Computed values

| compound | case | theory | wire-grid polarisation extinction ratio for 276 nm light [dB] | optical transmission through the wire-grid polarizer (WGP) at 276 nm [%] |
|---|---|---|---|---|
| 1T-RhTe2 | gap: HSE06, wavelength: 276, period: 111, width: 33, height: 167 | Meep, on r2SCAN+D4 | 26.3 | 47 |